Computed values

[r2SCAN+rVV10] hydroxyl-covered monoclinic HfO2(-111) with OH densities of 2.3 nm⁻² (terminal) and 2.3 nm⁻² (bridging), surface Hf atom (bonded to 7 O; 1.8 Å below the adsorbate-free surface's top heavy atom) beside reacted tBuCOOH (split into C5H9O2 (on Hf) and H (on O)), coverage = 0.76/nm2 (remark: other products may be lower): Hf-O bond length (min) = 2.05 Å, longest Hf–O bond length = 2.29 Å